Simulation summary

crystal & system & theory & remark & result \\
\hline
InGaZnO₄ quenched into the amorphous state at 270 K ps⁻¹ & Zn atom (bonded to 4 O; 3.38 Å from the defect) at an O vacancy holding one H (charge +1; as H on metal; the missing O was bonded to 1 In, 1 Ga and 2 Zn; nearest metals Ga at 1.9 Å, Zn at 2.0 Å, In at 2.1 Å, Zn at 2.6 Å and Ga at 3.5 Å) & LAK on r2SCAN geometries & such values missed their lab check; a learned potential made the glass & nuclear quadrupole coupling constant C_Q of ⁶⁷Zn 38.0 MHz \\
amorphous phase of In-Ga-Zn-O with 2:1:1 cation stoichiometry & Zn atom (bonded to 4 O; 3.42 Å from the defect) at interstitial H (charge +1; as a hydroxyl; nearest metals Ga at 2.5 Å, Zn at 2.6 Å, In at 2.7 Å, Zn at 2.8 Å and In at 3.0 Å) & DFT-r2SCAN & such values missed their lab check; a learned potential made the glass; includes a lasting rearrangement of the glass; the sign means little, as η is near 1 & nuclear quadrupole coupling constant C_Q of ⁶⁷Zn 26.8 MHz; electric field gradient asymmetry parameter 0.97 \\